Task: estimate the r2SCAN+D4 result for a sheet of ordered Sb2S1.5Te1.5 in Cm (3-layer) (remark: doubtful).
Answer: electron affinity 5.64 eV

Q: What does GGA-PBEsol give for Ta substituting for Nb in L12 NbCo3 in Pm-3m (1 in 8)?
A: The lattice constant a is 3.584 Å, the mean distance from the doped site to its 12 nearest neighbours is 2.536 Å and the change in volume per atom is 0.065 %.

Task: estimate the SCAN result for the dhcp aluminium(0001) surface in P63/mmc (slab thickness = 4.7 Å) (remark: doubtful).
Answer: density of states within about 0.2 eV of the Fermi level 0.483 states/eV per atom

Q: What does GGA-PBEsol give for the (110) surface of D03 Fe3Ga in Fm-3m (8.0 Å film)?
A: The density of states within about 0.2 eV of the Fermi level is 0.941 states/eV per atom, the spin polarisation near the Fermi level is -40.48 % and the largest spin moment on one atom is 2.458 μB.

Q: What does AM05 give for a sheet of MoSSe in P63mc (1L nanosheet) (remark: doubtful)?
A: The electron affinity is 3.52 eV.

Q: What does SCAN give for a neutral Cu_i center in ordered Hf0.5Zr0.5Se2 in P-3m1 (24 atoms per supercell) (remark: doubtful)?
A: The net spin moment of the cell is 0.013 μB and the largest spin moment on one atom is 0.002 μB.

Q: What does PBE0@PBE give for the (001) surface of GeSiO4 in P21 (7.1 Å film)?
A: The theoretical band gap is 5.37 eV.

Q: What does GGA-PBEsol give for the ordered Cs0.5Rb0.5H(11-20) surface in R-3m (slab thickness = 8.6 Å)?
A: The electron affinity is 0.86 eV.

Q: What does PBE+D3(BJ) give for SbAsNb2O8 in Pm?
A: The density is 4.670 g/cm³, the mean distance to the nearest neighbour is 1.884 Å, the lattice constant a is 6.239 Å, the lattice constant b is 3.936 Å, the lattice constant c is 7.391 Å and the β of the conventional cell is 90.28 °.

Task: estimate the GFN1-xTB (tight binding) result for ordered Ga0.75Al0.25As0.5P0.25Sb0.25 in Pm.
Answer: highest zone-centre vibration of the computed cell 371.4 cm⁻¹ and energy of mixing from Ga3AlAs3Sb and Ga3AlP3Sb in the R3m structure -12.57 meV/atom

Task: estimate the GGA-PBE result for the (100) surface of LaScSi in I4/mmm (4.3 Å film).
Answer: surface energy 1.00 J/m²

Task: estimate the HSE06@PBE result for the (110) surface of GaAlN2 in P4/mmm (8.3 Å film).
Answer: theoretical smallest direct gap 2.825 eV

Q: What does PBE+D3(BJ) give for a sheet of ZnPbSeTe in R3m (2-layer) (remark: doubtful)?
A: The ionization potential is 5.36 eV.

Task: estimate the PBE0@PBE result for the TaAlLi4O6(010) surface in Amm2 (slab thickness = 10.3 Å).
Answer: electron affinity 0.83 eV

Q: What does HSE06@PBE give for the (010) surface of GeSi2N4 in P21/m (5.9 Å film)?
A: The ionization potential is 7.05 eV.

Task: estimate the GGA-PBE result for the ordered AlP0.5As0.25Sb0.25(11-20) surface in R3m (slab thickness = 4.1 Å).
Answer: ionization potential 5.64 eV

Task: estimate the PBE+rVV10L result for a (100) film of BiMgK (~7 Å thick, indexed on the ordered crystal's axes).
Answer: ionization potential 3.64 eV

Q: What does PBE+D3(BJ) give for a sheet of diantimony trisulfide in C2/m (2-layer)?
A: The ionization potential is 5.85 eV.

Q: What does SCAN give for a C_N center (next to 1 Ge) in cadmium germanium nitride in P3m1 (25% C-doped)?
A: The density of states within about 0.4 eV of the Fermi level is 0.206 states/eV per atom.

Q: What does PBEsol+D3 give for the ordered HgSe0.8Te0.2(100) surface in I-4m2 (slab thickness = 6.6 Å)?
A: The ionization potential is 5.16 eV.

Task: estimate the GGA-PBEsol result for the orthorhombic palladium monogermanide(100) surface (slab thickness = 11.4 Å).
Answer: surface energy 1.58 J/m²

Task: estimate the rev-vdW-DF2 result for Fe substituting for V in TaV4Mo in F-43m (1 in 16) (remark: doubtful: the average over energy may be far from the value at the Fermi level itself, and can even change the other way).
Answer: density of states within about 0.4 eV of the Fermi level 0.683 states/eV per atom

Task: estimate the MACE-MPA-0 (machine-learned potential) result for the (11-20) surface of rhombohedral Sb in R-3m (13.1 Å film).
Answer: surface energy 0.37 J/m²

Task: estimate the r2SCAN+rVV10 result for a sheet of BiSn2Sb3Te8 in Pm (2-layer).
Answer: ionization potential 4.78 eV